{"formula": "Ti₄VCN₄", "sg": "R3m", "xc": "r²SCAN", "density of states N(E) averaged over approximately EF ± 0.4 eV [states/eV per atom]": 0.451}
{"formula": "LiCd", "sg": "Fd3̄m", "case": "Mn at the Li position, 1-in-16 replacement", "xc": "LDA", "density of states N(E) averaged over approximately EF ± 0.4 eV [states/eV per atom]": 0.364, "near-EF spin polarization [%]": -11.50, "net spin magnetisation per cell [Bohr magnetons]": 3.981, "maximum spin magnetic moment on a single atom [Bohr magnetons]": 3.590}
{"formula": "Ta₃Nb₃C₂N₄", "sg": "Cm", "xc": "GGA-PBEsol", "density of states N(E) averaged over approximately EF ± 0.4 eV [states/eV per atom]": 0.245}
{"formula": "Ti₂RuAl₃", "sg": "I4̄m2", "xc": "WC", "density of states N(E) averaged over approximately EF ± 0.4 eV [states/eV per atom]": 0.540}
{"formula": "Hf₇TiC₅", "sg": "Cm", "xc": "GGA-PBEsol", "density of states N(E) averaged over approximately EF ± 0.4 eV [states/eV per atom]": 0.423, "alloy formation enthalpy from the R3̄m parent compounds Hf₈C₅ and Ti₈C₅ [meV per atom]": 14.63}
{"formula": "Li₃TlTe₃", "sg": "Pm3̄m", "xc": "LDA", "remark": "doubtful", "density of states N(E) averaged over approximately EF ± 0.4 eV [states/eV per atom]": 0.388}
{"formula": "Ni₂TlS₂", "sg": "I4/mmm", "xc": "GGA-PBEsol", "density of states N(E) averaged over approximately EF ± 0.4 eV [states/eV per atom]": 0.919}
{"formula": "bcc W", "xc": "LDA (VWN)", "density of states N(E) averaged over approximately EF ± 0.4 eV [states/eV per atom]": 0.504}